PET-MAD-S 1.6 (machine-learned potential) run on Ag-Hg compound Ag4Hg in Immm finished: lowest ω_opt(Γ) (< 0 if imaginary) = 47.86 1/cm
SCAN run on palladium copper antimonide (PdCu4Sb) in F-43m finished: cell volume per atom = 13.6 A^3/atom